Simulation summary

* conversion of the ring species cyclo[CH2CH2CH2CH2CH2CH]* to cyclo[CH2CH2CH2CH2CHCH]* with release of H* onto Ru(0001): rev-vdW-DF2 C-H distance in the transition state (breaking bond) 1.37 Å, magnitude of the transition state's imaginary frequency (rigid slab) 378 cm-1, net Bader charge on the adsorbate in the transition state -0.12 e, zero-point correction to the forward barrier -0.12 eV